Simulation summary

Calculations on Y substituting for Sr in SrPtPd2As (C2/m) (1 in 6) with PET-OMat-S (machine-learned potential) yield a substitution energy of -0.70 eV.
With LDA, we obtain for a thin (100)-oriented layer of AsNbNi (thickness ≈ 9 Å, Ge substituted for the outermost As) an electronic density of states near the Fermi level (within about 0.2 eV) of 0.582 states/eV per atom.
With LDA, we obtain for Mn substituting for Ir in Ti2IrSi2 (C2/m) (1 in 6) (remark: doubtful: it includes the strain energy of another functional's geometry) a substitution energy of 0.80 eV.
With BEEF-vdW, we obtain for PbAtI (Cm) an average volume per atom of 49.7 A^3/atom.
With mBEEF, we obtain for orthorhombic CaNiSi2(001) (Cmcm, No. 63) (7.8-Å-thick slab) a calculated energy gap of 0.00 eV.
With vdW-DF2, we obtain for orthorhombic Hf2O8TiV (Pmmm, No. 47) a maximum spin magnetic moment on a single atom of 1.015 Bohr magnetons.
Calculations on orthorhombic CaCu4O6Sr (Pmm2, No. 25) with GGA-PBEsol yield a ρ of 5.239 g/cm3, an average nearest-neighbor distance ⟨dNN⟩ of 1.966 Å, an a of 3.960 Å, a b-axis lattice constant of 10.97 Å, a lattice parameter c of 3.485 Å and an average distance from Sr to its 8 nearest neighbors of 2.622 Å.
Calculations on a neutral Hf vacancy in Hf2Ti2C3N (R-3m) (32-atom cell, from the pure elements) with PET-OMAD-S (machine-learned potential) yield a ΔEf of 8.55 eV.
Calculations on a thin (11-20)-oriented layer of Co3PtRh (thickness ≈ 8 Å, Ir substituted for the outermost Rh) with BEEF-vdW yield an electronic density of states near the Fermi level (within about 0.2 eV) of 1.239 states/eV per atom, a spin polarisation near the Fermi level of -35.46 % and a maximum spin magnetic moment on a single atom of 1.939 Bohr magnetons.
Calculations on a (001) film of YAgS2 (about 12 Å thick (on the ordered crystal's own axes), with Te for the outermost S) with HISS yield a calculated Eg^dir of 2.800 eV.
With r²SCAN+SOC, we obtain for tetragonal Ir5Nb4V(110) (P4/mmm, No. 123) (6.0-Å-thick slab) an electronic density of states near the Fermi level (within about 0.2 eV) of 0.968 states/eV per atom.
Calculations on the (10-10) surface of Pt3Cu2 (P-3m1) (4.7 Å film) with GGA-PBEsol yield a WF of 5.38 eV.
With GGA-PBEsol, we obtain for substitutional Bi on the Ta site (BiTa) in γ-Ba4O9Ta2 (P63/m, No. 176) (sublattice concentration 1/4) a substitution energy of 7.64 eV.
With HSE, we obtain for the (001) surface of MnAu6Ag2 (C2/m) (16.4 Å film) an electronic density of states near the Fermi level (within about 0.2 eV) of 0.262 states/eV per atom, a spin polarisation near the Fermi level of -7.58 % and a maximum spin magnetic moment on a single atom of 4.596 Bohr magnetons.
With rev-vdW-DF2, we obtain for a neutral Al vacancy defect (VAl) in hexagonal Al3RuTi2 (P63/mmc, No. 194) (36-atom supercell) an electronic density of states near the Fermi level (within about 0.4 eV) of 0.958 states/eV per atom.
Calculations on a neutral Sn-on-Rh antisite (site 3 of 3) in Rh4Sn5 (Fmmm) (36-atom cell, Rh-rich) with HSE (remark: doubtful: it includes the strain energy of another functional's geometry) yield a ΔEf of 3.30 eV.